{"formula": "gas-phase electron-impact dissociative ionization AlCl₃(OH₂) + e⁻ → H₂O⁺ + AlCl₃ + 2e⁻", "xc": "ωB97M-V//ωB97X-D3(BJ)", "remark": "not checked against measurements", "thermodynamic energy threshold E_thr at 0 K [eV]": 13.60}
{"formula": "wurtzite ZnO", "sg": "P6₃mc", "case": "Cu–H defect pair (Cu_Zn–Hᵢ), charge 0, Cs symmetry, local vibrational mode: the 3rd highest of 4, a bend or wag of H across its bond to O", "xc": "PBEsol at r²SCAN's lattice", "harmonic vibrational wavenumber [cm^-1]": 762}
{"formula": "Si-Si bond cleavage in Si(SiH₃)₂(OH)-SiH₃ (a cluster model of silicon) by OH⁻ in aqueous solution", "case": "1 further explicit water, etchant at 1 mol/L, associative path", "xc": "PBE0-D3(BJ)/SMD//B3LYP-D4", "remark": "this method missed its lab check; the change with temperature is unreliable; with so few waters the separated reactants lie too high, so the etchant seems too reactive", "log10(k_Eyring/s⁻¹) per bond at 80 °C with 1 mol/L etchant": 3.2}
{"formula": "wurtzite-type Al₀.₆₇Sc₀.₃₃N with gallium substituted on 8.33% of the cation sites", "case": "(0001) film at +3% biaxial strain, one quasi-random Al28Sc16Ga4N48 cell, uniform polarization reversal through the layered hexagonal structure", "xc": "r²SCAN+rVV10", "remark": "not checked against measurements", "ΔEsw (switching barrier) [meV per formula unit]": 82.5, "E_reversed − E_initial (dopants fixed in place) [meV per formula unit]": 2.9}
{"formula": "Pt_6 cluster on the clean α-Al₂O₃(0001) surface", "case": "lowest form found, unreacted with the surface", "xc": "r²SCAN+rVV10", "remark": "this method missed its lab check", "energy gain per atom on clustering of isolated adatoms (positive if clustering is favorable) [eV]": 1.93, "E_detach (one atom to an isolated adatom) [eV]": 2.76, "E_f/atom, referenced to the bulk metal [eV]": 1.73, "average energy per atom needed to remove all atoms of the cluster from the surface to vacuum as free atoms [eV]": 4.38, "fragmentation energy, N → 4 + 2 atoms, both fragments adsorbed [eV]": 2.88, "fragmentation energy, N → 3 + 3 atoms, both fragments adsorbed [eV]": 2.99}
{"formula": "bare non-crystalline InGaZnO₄", "case": "F atom (bonded to W, and to Zn of the surface) of intact adsorbed WF6, coverage 0.86 per nm²", "xc": "HSE06 ΔSCF on r²SCAN+rVV10 geometries", "remark": "its lab check passed, but had no case like this; one small patch, and a learned potential made the glass; partly dissociated, with a bond stretched by over 18%; a bond of the surface opens", "binding energy Eb of the fluorine 1s level with respect to the vacuum level of the surface without adsorbates (calibrated to one measured line) [eV]": 691.33}
{"formula": "amorphous In-Ga-Zn-O (In:Ga:Zn = 3:1:2)", "case": "O atom (bonded to 1 Ga and 3 Zn at 1.97 to 2.04 Å), defect-free, quenched sample 2", "xc": "LAK on r²SCAN geometries", "remark": "such values missed their lab check; a learned potential made the glass", "¹⁷O quadrupolar coupling constant C_Q [MHz]": -2.02}
{"formula": "the reaction SiI3N(C(CH3)(NCH3))(CH3)* → Me-amd* + SiI3* on Si-terminated CoSi2(111)", "case": "Me-amd: N,N'-dimethylacetamidinate", "xc": "harmonic transition-state theory on optB88-vdW//rev-vdW-DF2", "remark": "the same calculation in rev-vdW-DF2 missed its lab check on barriers; only an estimate, as no saddle converged", "log10(k_rev/s⁻¹) at 300 °C, per site at unit coverages": -5.3, "log10 of the reaction probability per gas-surface collision at 300 °C": -5.5}
{"formula": "cubic Ni", "sg": "Fm3̄m", "case": "adsorbed S* on the (111) facet, unreconstructed, with the A step (close-packed, with a square microfacet), on the vicinal (557) surface with terraces 12.0 Å wide, one S per 7.3 Å of step, with S in the terrace's middle, in an hcp hollow, bonded to 3 Ni of the terrace", "xc": "RPBE on rescaled PBEsol geometries", "remark": "not checked against measurements", "ΔE vs. lowest-energy terrace site [eV]": 0.08}
{"formula": "reactant complex of the gas-phase oxidative addition NbCp(CO)3 + Si2H6 → Nb(SiH3)2Cp(CO)3", "case": "singlet", "xc": "ωB97X-D3(BJ)", "length of the silicon–silicon bond that breaks during the reaction [Å]": 2.35, "Mayer bond order of the breaking Si–Si bond": 0.92, "Nb-Si distance, shorter of the reaction's new bonds [Å]": 2.68, "bond order from Mayer analysis of the shorter Nb–Si bond formed on going from reactants to products": 0.59, "Nb-Si distance, longer of the reaction's new bonds [Å]": 4.07, "MBO of the longer Nb–Si bond formed by the reaction": 0.00}
{"formula": "porous low-k organosilicate glass (SiCOH) with two methyl groups per three Si atoms (simulated as Si₂₇C₁₈O₄₅H₅₄)", "case": "one NH3 molecule, at one cell's bottleneck, centred 2.69 Å from the nearest atom of the undisturbed glass, closest contact H to O 2.36 Å", "xc": "r²SCAN+rVV10", "remark": "not checked against measurements; the glass is a bond-switching model; the top is approximate, as no saddle converged", "ETS − E_gas for permeation (TS: highest point of the easiest path through the glass, gas: free-gas reference state) [eV]": -0.27, "diffusion barrier (highest point on the lowest-barrier path through the glass, relative to the lowest-energy site) [eV]": 0.14, "zero-point energy correction to the permeation barrier [eV]": 0.04}
{"formula": "the gas-phase dissociation PtMe(cod) → PtMe + cod", "case": "cod: 1,5-cyclooctadiene", "xc": "B2GP-PLYP-D3(BJ)//ωB97X-D3(BJ)", "remark": "not checked against measurements", "bond dissociation energy D_0 [eV]": 2.38}
{"formula": "Ga-substituted Pbca Hf₀.₅Zr₀.₅O₂ (antipolar orthorhombic), Ga/(all cations) = 6.25%, compensating O vacancy site fraction = 1.56%", "case": "clamped to the polar phase's (001) plane at -3% biaxial strain, in its own lowest orientation, one quasi-random Hf15Zr15Ga2O63 cell", "xc": "HSE06 on r²SCAN+rVV10 geometries", "remark": "not checked against measurements", "HOMO offset relative to the polar Pca2_1 film, with levels aligned at the anions [eV]": -0.09, "lowest unoccupied level relative to that of the polar Pca21 film, aligned at the anions [eV]": -0.21}
{"formula": "polar o-HfO₂ with 3.12% of the cations replaced by Ca and 1.56% of the O sites left vacant as compensation", "case": "(111) film at +1% biaxial strain, one quasi-random Hf31CaO63 cell, single domain, axis 1 the long one and 3 along the polarization as counted from fluorite", "xc": "r²SCAN", "remark": "not checked against measurements", "piezoelectric stress constant e33 [C m⁻²]": -1.15, "piezoelectric stress constant e31 [C m⁻²]": -2.01, "piezoelectric stress constant e32 [C m⁻²]": -1.50, "piezoelectric stress constant e15 [C m⁻²]": -0.36, "piezoelectric stress constant e24 [C m⁻²]": 0.55}
{"formula": "Ir(111)-(2×2) with 0.25 ML of O in fcc sites", "case": "C atom (in C6H19N3Si; bonded to 3 H and N; one of 6 alike) of reacted SiH(NMe2)3 (rearranged), coverage 0.98 per nm²", "xc": "r²SCAN on r²SCAN+rVV10 geometries", "remark": "other products may be lower", "Bader charge on C in the ground state [e]": 0.25, "final-state partial charge on C from Bader analysis, including the charge of the core hole [e]": -0.80, "Bader electrons gained by the adsorbate upon core-hole creation (overestimates the charge transfer)": 0.43, "full span of initial-state C 1s XPS shifts within the set of like atoms (highest − lowest) [eV]": 0.77}
{"formula": "LaRe2Si2", "sg": "Imma", "case": "r2SCAN structure, axes a < b < c", "xc": "PBEsol", "ballistic conductance per unit area across the (111) plane [×10¹⁵ S/m²]": 0.276}